Computed values

- face-centered cubic copper, (110) surface plane, 5.0 Å thin film: PBE average DOS within approximately ±0.2 eV of the Fermi level 0.340 states/eV per atom
- zinc-blende AlP (space group F-43m), (110) surface, 7.7 Å film: HSE06@PBE EA 4.16 eV
- YCuAs2 (space group P4/nmm), arsenic-site phosphorus (4-fold site), 1-in-16 replacement: r²SCAN average DOS within approximately ±0.4 eV of the Fermi level 0.219 states/eV per atom
- AuP2I (space group Pmma): PET-OMat-S (machine-learned potential) mean atomic volume 25.2 Å3/atom
- rock-salt silver chloride, (001) surface plane, 16.6 Å thin film: r²SCAN E_surf 0.23 J/m2
- D024 TiNi3, (0001) surface plane, 18.7 Å thin film: r2SCAN+rVV10 WF 5.15 eV
- NbNiAl2 (space group I-4m2): MACE-MPA-0 (machine-learned potential) elastic stiffness c44 48.21 GPa
- HfS3, sheet: PBEsol EA 4.94 eV
- LiAuAsCl (space group Pmmn), (010) surface plane, 14.3 Å thin film: PBEsol average DOS within approximately ±0.2 eV of the Fermi level 0.159 states/eV per atom
- costibite CoSbS (space group Pmn21), (010) surface, 9.7 Å film: PBE WF 4.30 eV
- Cu3Al2 (space group C2/m), (001) surface, 8.5 Å film: PBE WF 4.24 eV
- ordered Ge0.5Si0.5O2 (space group Cmmm), (100) surface plane, 12.3 Å thin film: PBE E_surf 0.99 J/m2
- ordered W0.5Mo0.5N (space group Pmm2), neutral molybdenum-on-tungsten antisite, 32-atom supercell, referenced to the pure elements: r²SCAN (remark: doubtful: it includes the strain energy of another functional's geometry) formation enthalpy -0.51 eV
- zinc-blende tin carbide, (110) surface plane, hydrogen-terminated film, 8.9 Å thick: PBE EA 2.61 eV
- GeSc2Se2Te2 (space group Imm2), (100) surface plane, 5.6 Å thin film: LDA average nearest-neighbor distance 2.585 Å, film thickness t from the outermost nuclear positions 3.853 Å, closest atom–atom distance 2.490 Å
- ordered W0.5Mo0.5SSe (space group P3m1), sulfur-site chlorine (next to 3 Mo), (0001)-oriented, in-plane biaxial strain of -1.5%, 1 of 8 sites doped: PET-OMat-S+D3(BJ) (machine-learned potential) energy of substitution 0.49 eV